* Si-O bond cleavage in Si(CH₂SiH₃)(OH)₂-OSiH₃ by HF₂⁻ in water (cluster model of a low-k film or silane monolayer), 3 added explicit waters, c(etchant) = 1 mol/L, along the associative path: ωB97M-V/C-PCM//B3LYP-D4 (remark: this method missed its lab check; the change with temperature is unreliable) log10 of the reaction rate per bond in 1/s from the Eyring equation at 80 °C with 1 M etchant 2.7